TaIr2Ga (P4/mmm) was studied in HSE06 hybrid DFT, where its theoretical E_gap equals 0.0 eV.
BaLa2ZnSe5 (I4/mcm) was studied in SG4, where its theoretical E_gap equals 0.7 eV.
SrPtWO6 (P312) was studied in r2SCAN0+SOC, where its theoretical E_gap equals 4.2 eV.
Within DFT (PBEsol), VNbWC3 (I4mm) (ε_[100] = +1.5%, uniaxial) is found to have a theoretical E_gap of 0.0 eV.
Within MN12-SX, Mg2HgZn2Te5 (R3m) (1 GPa) is found to have a theoretical E_gap of 1.5 eV.
TiPtSi (F-43m) (+3% isotropic strain within the (110) plane) was studied in DFT (PBEsol), where its theoretical E_gap equals 0.6 eV.
Within HSE06 hybrid DFT, TaNbCo4Al6 (I4/mmm) (+1% biaxial strain parallel to (100), zero out-of-plane strain) is found to have a theoretical E_gap of 0.0 eV.
Within r2SCAN+rVV10, AgNi3AuSn (R3m) is found to have a theoretical E_gap of 0.0 eV.